Sr4MgZn3 (Pmm2), neutral Mg_Sr center (next to 7 Zn), 32-atom cell, chemical potentials of the pure elements; MACE-MPA-0 (machine-learned potential) (remark: doubtful: it relaxed to a cell whose proportions differ from the given one's by over 8%); formation energy: 0.54 eV
ScBr3 (scandium tribromide) (R-3), isolated sheet, N = 2 layers; HSE12; electron affinity: 3.53 eV
CaCu6Sb4 (P3), neutral V_Sb center (9-fold site), 33-atom cell, chemical potentials of the pure elements; r2SCAN; formation energy: 1.05 eV
alpha-diplatinum silicide, Co_Pt center, site fraction 1/16; r2SCAN+rVV10 (remark: doubtful: the cell's symmetry or starting geometry may have kept it from a lower structure); substitution energy: 0.88 eV
Al4Zr2C5 (R-3m), Pb_Zr center, site fraction 1/6; HSE06; density of states within about 0.4 eV of the Fermi level: 0.097 states/eV per atom
HfPdGe (P63mc), neutral Pd_Ge center, 36-atom cell, chemical potentials of the pure elements; r2SCAN+SOC (remark: doubtful: it includes the strain energy of another functional's geometry); formation energy: 1.25 eV
Cu9ZnGa2 (P4/mmm), neutral V_Cu center (site 4 of 4), cell size N_atoms = 48; PBEsol; density of states within about 0.4 eV of the Fermi level: 0.294 states/eV per atom
CsRbCdNiF6 (F-43m); HSE06 (remark: not the ground state); net magnetic moment: 0.20 μB per atom
Cd4AsSe2I (I-42m), (100) facet, slab thickness = 6.2 Å; PBEsol; ionization potential: 5.47 eV
Ca2Au4AgAl3 (C222), Hg_Al center (5-fold site), site fraction 1/9; HSE06; substitution energy: 0.74 eV
Ti3SiO8 (Cm), neutral O vacancy (site 6 of 8), 36-atom cell; PBEsol; net spin moment of the cell: 2 μB; largest spin moment on one atom: 0.289 μB
Fe2Co2Ni (R3m); HSE06; calculated band gap: 0.00 eV
Y2O3 (yttria), (001) thin film, ≈13 Å thick, Y → Sc substitution at the outermost Y sites; v2-sregTM; electron affinity: 2.11 eV
FeCo4Sb4 (I4/m); SOGGA (remark: doubtful: it includes the strain energy of another functional's geometry); energy of mixing from Fe5Sb4 and Co5Sb4 in the I4/m structure: -39.65 meV/atom
YAgCu (I4mm); PBEsol; lowest optical phonon at the zone centre (negative if imaginary): 118.8 cm⁻¹
YScAgZn (F-43m); PBEsol; density of states within about 0.2 eV of the Fermi level: 0.975 states/eV per atom; mean Fermi velocity: 3.131 10⁵ m/s; shear modulus (Hill average): 31.32 GPa; Young's modulus (Hill average): 82.92 GPa; elastic constant C11: 106.7 GPa; elastic constant C12: 64.22 GPa
Sc2In2AlN5 (R-3m), Ti_Sc center, site fraction 1/8; HSE06 (remark: doubtful: a missing or small moment may come from starting with too little spin, or none); calculated widest gap near the Fermi level: 2.027 eV; net spin moment of the cell: 0.000 μB; largest spin moment on one atom: 0.000 μB
CaPtGe (P31m), neutral Ca_Pt center (next to 6 Ca and 3 Ge), cell size N_atoms = 27; r2SCAN; mean outward shift of the defect site's first shell of neighbours: 0.239 Å; largest shift of a host atom: 0.453 Å
Mg4RhGa (I4/mcm); HSE06; density of states within about 0.4 eV of the Fermi level: 0.311 states/eV per atom
HfMoZr4N6 (Pm); PBEsol; formation energy: -1.66 eV per atom
VMoMnFeAl (R3m), neutral antisite vanadium on the Al sublattice, cell size N_atoms = 35; r2SCAN; density of states within about 0.4 eV of the Fermi level: 0.610 states/eV per atom
RaSr2F6 (I4/mmm), (100) surface, 6.3 Å film; PET-MAD-S 1.6+D3(BJ) (machine-learned potential); surface energy: 0.67 J/m²
InGa6AlN8 (F-43m), neutral Cu interstitial, 32-atom cell, from the pure elements; LDA (remark: doubtful: it includes the strain energy of another functional's geometry); formation energy: 4.37 eV
Hf6Fe5Ni (Immm); mBEEF; density of states within about 0.4 eV of the Fermi level: 0.551 states/eV per atom
Hf2SnS5Se (Cm), isolated sheet, N = 2 layers; r2SCAN+D3(BJ) (remark: doubtful); ionization potential: 6.56 eV
TaNb2CrN2 (P4/nmm), (100) facet, slab thickness = 7.6 Å; HSE06 (remark: doubtful: this k-mesh is coarse for a metal); work function: 3.69 eV
Zr2TaSe6 (P-1), Sb_Se center (next to 2 Ta and 1 Zr), site fraction 1/24; rVV10; density of states within about 0.4 eV of the Fermi level: 0.350 states/eV per atom
In3P2As (Pmn21); r2SCAN; formation energy: -0.38 eV per atom
Al5As4Sb (C2/m); r2SCAN; density of states within about 0.4 eV of the Fermi level: 0.291 states/eV per atom
PtPbAsO6 (P312); HSE06; density of states within about 0.4 eV of the Fermi level: 0.230 states/eV per atom
WRu2Zn (Fm-3m), neutral V_Zn center, 32-atom cell, chemical potentials of the pure elements; MACE-MPA-0 (machine-learned potential); formation energy: 1.73 eV
CaMg6La (P-6m2), neutral Mg-on-La antisite, 48-atom cell; PBEsol; density of states within about 0.4 eV of the Fermi level: 0.731 states/eV per atom